Computed values

When Sr2Ca2Bi2Se (I4/mmm, tetragonal) (at p = 4 GPa) is calculated with r2SCAN+rVV10, the volume is 32.4 Å³ per atom.